tetragonal Si<sub>2</sub>W (r2SCAN structure) was studied in LAK, where its G/A (ballistic) across (001) equals 0.127 ×10¹⁵ S/m², its G/A (ballistic) across (100) equals 0.126 ×10¹⁵ S/m², its G/A (ballistic) across (110) equals 0.129 ×10¹⁵ S/m², its G/A (ballistic) across (101) equals 0.140 ×10¹⁵ S/m² and its G/A (ballistic) across (111) equals 0.135 ×10¹⁵ S/m².
B2 AuY (r2SCAN structure) was studied in PBEsol, where its G/A (ballistic) across (001) equals 0.560 ×10¹⁵ S/m², its G/A (ballistic) across (110) equals 0.612 ×10¹⁵ S/m² and its G/A (ballistic) across (111) equals 0.623 ×10¹⁵ S/m².
Within r2SCAN, RhPb (space group P6/mmm) (r2SCAN structure) is found to have a G/A (ballistic) across (0001) of 0.837 ×10¹⁵ S/m², a G/A (ballistic) across (10-10) of 0.238 ×10¹⁵ S/m², a G/A (ballistic) across (11-20) of 0.242 ×10¹⁵ S/m² and a G/A (ballistic) across (10-11) of 0.636 ×10¹⁵ S/m².
Within r2SCAN, D022 Al<sub>3</sub>Hf (D022 structure) (remark: not checked against measurements) is found to have a G/A (ballistic) across (001) of 0.470 ×10¹⁵ S/m², a G/A (ballistic) across (100) of 0.520 ×10¹⁵ S/m², a G/A (ballistic) across (110) of 0.464 ×10¹⁵ S/m², a G/A (ballistic) across (101) of 0.514 ×10¹⁵ S/m², a G/A (ballistic) across (111) of 0.473 ×10¹⁵ S/m² and an orientation-averaged ballistic conductance per unit area of 0.493 ×10¹⁵ S/m².
Within PBEsol, Al<sub>3</sub>Ru<sub>2</sub> (space group No. 139) (remark: not checked against measurements) is found to have a G/A (ballistic) across (001) of 0.290 ×10¹⁵ S/m², a G/A (ballistic) across (100) of 0.494 ×10¹⁵ S/m², a G/A (ballistic) across (110) of 0.521 ×10¹⁵ S/m², a G/A (ballistic) across (101) of 0.487 ×10¹⁵ S/m², a G/A (ballistic) across (111) of 0.517 ×10¹⁵ S/m² and an orientation-averaged ballistic conductance per unit area of 0.449 ×10¹⁵ S/m².
PtScSi (space group No. 62) (r2SCAN structure, axes b < a < c) was studied in r2SCAN, where its G/A (ballistic) across (111) equals 0.501 ×10¹⁵ S/m².
LiRh<sub>3</sub> (space group No. 44) (r2SCAN structure, axes a < c < b) was studied in r2SCAN, where its G/A (ballistic) across (001) equals 1.04 ×10¹⁵ S/m², its G/A (ballistic) across (100) equals 1.39 ×10¹⁵ S/m², its G/A (ballistic) across (010) equals 0.793 ×10¹⁵ S/m², its G/A (ballistic) across (110) equals 1.38 ×10¹⁵ S/m², its G/A (ballistic) across (101) equals 1.32 ×10¹⁵ S/m² and its G/A (ballistic) across (011) equals 1.03 ×10¹⁵ S/m².
Within r2SCAN, CsCl-type BePd (remark: not checked against measurements; the lattice has imaginary phonons at 295 K in one or more functionals) is found to have a G/A (ballistic) across (001) of 0.932 ×10¹⁵ S/m², a G/A (ballistic) across (110) of 0.925 ×10¹⁵ S/m², a G/A (ballistic) across (111) of 0.961 ×10¹⁵ S/m² and an orientation-averaged ballistic conductance per unit area of 0.941 ×10¹⁵ S/m².
Within LAK, cubic H<sub>2</sub>Zr (r2SCAN structure) (remark: the lattice has imaginary phonons at 295 K in one or more functionals) is found to have a G/A (ballistic) across (001) of 0.533 ×10¹⁵ S/m², a G/A (ballistic) across (110) of 0.550 ×10¹⁵ S/m² and a G/A (ballistic) across (111) of 0.560 ×10¹⁵ S/m².
tetragonal Mo<sub>5</sub>Si<sub>3</sub> (space group No. 140) (r2SCAN structure) was studied in r2SCAN + spin-orbit coupling, where its G/A (ballistic) across (001) equals 0.429 ×10¹⁵ S/m², its G/A (ballistic) across (100) equals 0.490 ×10¹⁵ S/m², its G/A (ballistic) across (110) equals 0.458 ×10¹⁵ S/m², its G/A (ballistic) across (101) equals 0.442 ×10¹⁵ S/m² and its G/A (ballistic) across (111) equals 0.449 ×10¹⁵ S/m².
Ge<sub>3</sub>Y<sub>5</sub> (space group No. 193) (r2SCAN structure) was studied in r2SCAN, where its G/A (ballistic) across (0001) equals 0.200 ×10¹⁵ S/m², its G/A (ballistic) across (10-10) equals 0.151 ×10¹⁵ S/m², its G/A (ballistic) across (11-20) equals 0.151 ×10¹⁵ S/m² and its G/A (ballistic) across (10-11) equals 0.190 ×10¹⁵ S/m².
Within HSE06, Pd<sub>2</sub>Zr (space group No. 139) (r2SCAN structure) (remark: the lattice has imaginary phonons at 295 K in one or more functionals) is found to have a G/A (ballistic) across (001) of 0.429 ×10¹⁵ S/m², a G/A (ballistic) across (100) of 0.649 ×10¹⁵ S/m², a G/A (ballistic) across (110) of 0.649 ×10¹⁵ S/m², a G/A (ballistic) across (101) of 0.618 ×10¹⁵ S/m² and a G/A (ballistic) across (111) of 0.635 ×10¹⁵ S/m².
Within PBEsol, LiNi<sub>2</sub>Si (space group No. 225) (remark: not checked against measurements) is found to have a G/A (ballistic) across (001) of 1.16 ×10¹⁵ S/m², a G/A (ballistic) across (110) of 1.20 ×10¹⁵ S/m², a G/A (ballistic) across (111) of 1.24 ×10¹⁵ S/m² and an orientation-averaged ballistic conductance per unit area of 1.20 ×10¹⁵ S/m².
Within LAK, In<sub>2</sub>Pt (space group No. 225) (remark: not checked against measurements) is found to have a G/A (ballistic) across (001) of 0.794 ×10¹⁵ S/m², a G/A (ballistic) across (110) of 0.762 ×10¹⁵ S/m², a G/A (ballistic) across (111) of 0.797 ×10¹⁵ S/m² and an orientation-averaged ballistic conductance per unit area of 0.784 ×10¹⁵ S/m².
Within PBEsol, Sc2AlSi2 (space group P4/mbm) (r2SCAN structure) is found to have a G/A (ballistic) across (001) of 0.365 ×10¹⁵ S/m², a G/A (ballistic) across (100) of 0.338 ×10¹⁵ S/m², a G/A (ballistic) across (110) of 0.317 ×10¹⁵ S/m², a G/A (ballistic) across (101) of 0.348 ×10¹⁵ S/m² and a G/A (ballistic) across (111) of 0.344 ×10¹⁵ S/m².
Cu<sub>2</sub>SnTe<sub>3</sub> (space group No. 44) (r2SCAN structure, axes a < c < b) was studied in r2SCAN + spin-orbit coupling (remark: without dispersion, so weakly bound layers or chains may lie too far apart; its Fermi surface is small, so slight doping could change this greatly; it has a gap, or nearly one, in some functional, so may be no metal), where its G/A (ballistic) across (111) equals 0.0377 ×10¹⁵ S/m².
Ag<sub>2</sub>Na (space group No. 227) (r2SCAN structure) was studied in LAK, where its G/A (ballistic) across (001) equals 0.574 ×10¹⁵ S/m², its G/A (ballistic) across (110) equals 0.563 ×10¹⁵ S/m² and its G/A (ballistic) across (111) equals 0.549 ×10¹⁵ S/m².
MoNiP<sub>8</sub> (space group No. 163) (r2SCAN structure) was studied in r2SCAN + spin-orbit coupling, where its G/A (ballistic) across (0001) equals 0.110 ×10¹⁵ S/m², its G/A (ballistic) across (10-10) equals 0.0777 ×10¹⁵ S/m², its G/A (ballistic) across (11-20) equals 0.0796 ×10¹⁵ S/m² and its G/A (ballistic) across (10-11) equals 0.0890 ×10¹⁵ S/m².
Ni3Sn-type La3Al (space group P63/mmc) (r2SCAN structure) was studied in PBEsol, where its G/A (ballistic) across (0001) equals 0.401 ×10¹⁵ S/m², its G/A (ballistic) across (10-10) equals 0.532 ×10¹⁵ S/m², its G/A (ballistic) across (11-20) equals 0.531 ×10¹⁵ S/m² and its G/A (ballistic) across (10-11) equals 0.486 ×10¹⁵ S/m².
Within LAK, D019 Ni<sub>3</sub>Sn (remark: not checked against measurements) is found to have a G/A (ballistic) across (0001) of 0.821 ×10¹⁵ S/m², a G/A (ballistic) across (10-10) of 0.439 ×10¹⁵ S/m², a G/A (ballistic) across (11-20) of 0.459 ×10¹⁵ S/m², a G/A (ballistic) across (10-11) of 0.667 ×10¹⁵ S/m² and an orientation-averaged ballistic conductance per unit area of 0.586 ×10¹⁵ S/m².
D019 Al3Y (space group P63/mmc) was studied in RPBE (remark: not checked against measurements), where its G/A (ballistic) across (0001) equals 0.557 ×10¹⁵ S/m², its G/A (ballistic) across (10-10) equals 0.312 ×10¹⁵ S/m², its G/A (ballistic) across (11-20) equals 0.320 ×10¹⁵ S/m², its G/A (ballistic) across (10-11) equals 0.480 ×10¹⁵ S/m² and its orientation-averaged ballistic conductance per unit area equals 0.415 ×10¹⁵ S/m².
LaPt2B (space group P6222) (r2SCAN structure) was studied in r2SCAN + spin-orbit coupling, where its G/A (ballistic) across (0001) equals 0.257 ×10¹⁵ S/m², its G/A (ballistic) across (10-10) equals 0.197 ×10¹⁵ S/m², its G/A (ballistic) across (11-20) equals 0.198 ×10¹⁵ S/m² and its G/A (ballistic) across (10-11) equals 0.222 ×10¹⁵ S/m².
CV<sub>2</sub> (space group No. 60) (r2SCAN structure, axes a < c < b) was studied in r2SCAN, where its G/A (ballistic) across (111) equals 0.391 ×10¹⁵ S/m².
PtTe (space group No. 166) (r2SCAN structure) was studied in HSE06 (remark: without dispersion, so weakly bound layers or chains may lie too far apart), where its G/A (ballistic) across (0001) equals 0.477 ×10¹⁵ S/m², its G/A (ballistic) across (10-10) equals 0.671 ×10¹⁵ S/m², its G/A (ballistic) across (11-20) equals 0.671 ×10¹⁵ S/m² and its G/A (ballistic) across (10-11) equals 0.669 ×10¹⁵ S/m².